Q: What does PET-OMat-S (machine-learned potential) give for Si substituting for In in InAl3N2P2 (Pm) (1 in 4)?
A: The substitutional energy is -1.25 eV.

Q: What does SOGGA11 give for Al2Br6Sn (R3)?
A: The m_e* is 2.96 m_0.

Q: What does DFT-PBEsol give for a Br-for-Cl substitution in Cl4K2O2Os (I4/mmm) (1 in 16)?
A: The calculated widest band gap in the vicinity of the Fermi level is 1.586 eV and the calculated HOMO-LUMO gap is 1.586 eV.

Q: What does DFT-r2SCAN give for a Bi-for-Se substitution (4-fold site) in NaSe2 (sodium tetraselenide) (I-42d) (1 in 32)?
A: The average distance from the dopant site to its nearest neighbor is 2.600 angstrom and the change in average atomic volume is 1.874 %.

Q: What does r2SCAN+rVV10 give for an Al-for-Zn substitution (site 1 of 4) in MgO8Zn7 (C2/m) (1 in 21)?
A: The calculated widest band gap in the vicinity of the Fermi level is 1.809 eV and the calculated HOMO-LUMO gap is 0.000 eV.

Q: What does MS-PBEl give for Cu19Pd (P4/mmm) (remark: doubtful: it includes the strain energy of another functional's geometry)?
A: The formation energy is -0.02 eV/atom.

Q: What does DFT-r2SCAN give for a neutral Ta vacancy (site 2 of 2) in Zr3Ta2Ti3Si8 (Pm) (32-atom cell, from the pure elements)?
A: The formation energy E_f is 2.20 eV.

Task: estimate the HSE06+D3(BJ) result for ZrSnTe4 (P2/m).
Answer: calculated band gap E_g 0.00 eV